[SevenNet-0 (machine-learned potential)] Sn2ZrGeO8 (Pmm2, orthorhombic): frequency of the lowest Γ-point optical mode (negative values denote imaginary frequencies) = -160.8 cm⁻¹
[rVV10] Ge2V2Te5 (P-3m1): frequency of the lowest Γ-point optical mode (negative values denote imaginary frequencies) = -44.04 cm⁻¹
[PBE] Ti2CN (P4/mmm, tetragonal), under uniaxial strain of -1.6% in the [100] direction: frequency of the lowest Γ-point optical mode (negative values denote imaginary frequencies) = 287.5 cm⁻¹
[PET-OMat-S (machine-learned potential)] TiAl (P-6m2), +2% biaxial strain in the (0001) plane, other dimensions held: frequency of the lowest Γ-point optical mode (negative values denote imaginary frequencies) = 192.1 cm⁻¹
[PET-OMat-S (machine-learned potential)] β-PbO2 (P42/mnm), +1.6% uniaxial strain along [110], other dimensions held: frequency of the lowest Γ-point optical mode (negative values denote imaginary frequencies) = -55.23 cm⁻¹
[rigid-ion Morse (force field)] anatase-type SnO2 (I41/amd): frequency of the lowest Γ-point optical mode (negative values denote imaginary frequencies) = 173.4 cm⁻¹
[PBEsol] CsCl-type SiRu, (001) plane strained biaxially by +1.6%: frequency of the lowest Γ-point optical mode (negative values denote imaginary frequencies) = 216.7 cm⁻¹
[SevenNet-0 (machine-learned potential)] Li2VScO4 (P2/m): frequency of the lowest Γ-point optical mode (negative values denote imaginary frequencies) = -34.53 cm⁻¹